{"compound": "near-interface N_O plus H in an a-HfO2/a-InGaZn4O7 stack", "system": "a-InGaZn4O7 side of interface 1, d = 2.7 Å", "method": "hybrid DFT (HSE06)", "remark": "one site in one model; the glass itself may hold the carrier; the passivant doesn't stay bonded at the defect; includes a wider rearrangement of the stack; this method missed its lab check", "(+4/0) charge transition level above the a-InGaZn4O7 VBM [eV]": 1.58}